HSE06-D3(BJ)//r2SCAN+rVV10 predicts that the reaction Zr* + 4 F* + 4 H2(g) → Zr vacancy + ZrH4(g) + 4 HF(g) at a top Zr atom (originally bonded to 6 F) on β-ZrF4(100) slab (in-plane supercell area: 1.54 nm2) (remark: r2SCAN+rVV10 missed its lab check on which materials etch) has an overall reaction energy per removed atom of 12.04 eV.
HSE06 hybrid DFT gives hydrogen interstitial near the heterointerface of an amorphous Al2O3 film on amorphous SiO2 (distance to interface 2 = 1.5 Å, in a-SiO2, CN(O) = 1 at q = +1, CN(Al) = 1 at q = -1) (remark: one site in one model; the H stays a proton, with its electrons on the stack's own atoms) a total spin magnetization in charge state 0 of 1 Bohr magnetons, a distance from the H atom to its nearest bonded neighbor, O, in the 0 charge state of 0.974 Å, an IAO atomic charge of H for the defect in charge state 0 of 0.42 e and a maximum Hirshfeld spin moment on a single atom (Al), charge state 0 of 0.32 Bohr magnetons.
r2SCAN+rVV10 gives Dy-doped monoclinic ZrO2 (P21/c) with Dy on 6.25% of cation sites and charge-compensating vacancies on 1.56% of O sites (no applied stress, one SQS realization with cell contents Zr30Dy2O63) an average clamped static dielectric constant of 19.3, a lowest eigenvalue of the clamped static dielectric tensor of 16.3, a middle principal static relative permittivity at fixed strain of 20.1 and a maximum principal value of the clamped static dielectric tensor (constant strain) of 21.7.
RPBE//r2SCAN+rVV10 predicts that the reaction SiH3* + H* → SiH2* + H2(g) (elimination from an adsorbed fragment; the group's H leaves with the other site's H) at two bonded surface atoms (Si-SiH3 and Si-H) on otherwise H-covered Si(110) (1.25 nm² cell) (remark: not checked against measurements; the path's product lies well above the lowest) has a reaction energy with products at infinite separation of 2.18 eV, an E_rxn, adsorbed final state, no desorption of 2.20 eV and a desorption energy of the gaseous product of -0.02 eV.